Crystal, Method, Remark, Electron work function [eV]
Ge-substituted Cu(100) with 25% Ge in the first atomic layer, PBEsol, the added element's arrangement is assumed, 4.60